First-principles data

| Crystal | Space group | experiment | Theory | Remark | Result |
|---|---|---|---|---|---|
| InGaBi2S2 | Cm, #8 | - | DFT (LDA) | doubtful: it includes the strain energy of another functional's geometry | energy of formation -0.34 eV/atom |
| W5TaN6 | P3m1, #156 | - | DFT-HSE06 | - | calculated band gap 0.00 eV |
| zinc-blende MnTe | - | - | DFT-PBEsol | - | net moment 2.44 μB/atom |
| Al7As4Sb3 | R3m, #160 | - | HISS | - | mean electron mass 0.33 m_e |
| Hf4AlB2Te | P-6m2, #187 | - | MACE-MPA-0 (machine-learned potential) | - | shear modulus (Hill average) 72.92 GPa; Young's modulus (Hill average) 185.8 GPa; elastic constant C11 221.1 GPa; elastic constant C12 100.1 GPa; elastic constant C13 94.92 GPa; elastic constant C33 210.4 GPa |
| Ag3AuSn2 | P-3m1 | - | AM05 | - | volume 19.3 Å³/atom |
| Ni6GaAs | P4/mmm, #123 | - | DFT-PBEsol | - | bulk modulus 213 GPa |
| K2CdGeS4 | C2, #5 | - | PET-OMAD-S+D3(BJ) (machine-learned potential) | - | volume 24.5 Å³/atom |
| B2 TiCo | Pm-3m, #221 | a = 2.995 Å (CsCl type) | DFT-r2SCAN | - | lattice constant a 2.988 Å; density 6.645 g/cm³; mean distance to the nearest neighbour 2.588 Å; mean distance from Ti to its 8 nearest neighbours 2.588 Å |
| Cs2Na2PoTe | Imma, #74 | - | PET-MAD-S 1.6 (machine-learned potential) | - | volume 41.2 Å³/atom |
| YAu2Mg2 | I4/mmm | - | DFT-r2SCAN | - | resistivity from phonons at 300 K (in the basal plane) 13.40 μΩ cm; resistivity from phonons at 300 K (along c) 14.51 μΩ cm; electron-phonon coupling constant λ 0.420; electrons' mean free path at 300 K 8.157 nm |
| KLi4NBr2 | R-3m, #166 | - | DFT-r2SCAN | - | lowest optical phonon at the zone centre (negative if imaginary) 69.34 cm⁻¹; mean electronic relative permittivity 3.533; long-wavelength refractive index (mean over directions) 1.880 |